PBE+D3 run on zinc-blende AlP (F-43m) (remark: doubtful: it includes the strain energy of another functional's geometry) finished: formation enthalpy = -0.70 eV per atom; vs lab value: formation enthalpy = -166.5 kJ/mol (single crystal, 298 K)
MACE-MPA-0 (machine-learned potential) run on C1 N1 Zr2 (P4/mmm, tetragonal) finished: compression modulus = 256 GPa
DFT (r2SCAN) run on Zr3TiN2 (Amm2), (010) surface, 3.8 Å film finished: surface energy σ = 2.29 J m⁻²
DFT (PBEsol) run on cerium gold antimonide (CeAuSb₂) (P4/nmm, tetragonal), (100) face, 4.4 Å thick film finished: near-EF spin polarization = 66.61 %, largest on-site spin moment = 0.739 μ_B
DFT (PBEsol) run on copper indium diselenide(112̄0) surface (R3m, rhombohedral), 6.1 Å thick film finished: surface energy σ = 0.38 J m⁻²
PW91 run on half-Heusler HfNiSi(110) surface, 4.0 Å thick film (remark: doubtful: it includes the strain energy of another functional's geometry) finished: surface energy σ = 2.30 J m⁻²
DFT-LDA run on lithium hexafluorozirconate(101̄0) surface (P3̄1m, trigonal), 12.9 Å thick film finished: ionisation energy = 8.89 eV
DFT (PBEsol) run on C1 O1 Ti2 (R3̄m, rhombohedral) finished: Debye characteristic temperature from elastic data = 817.5 K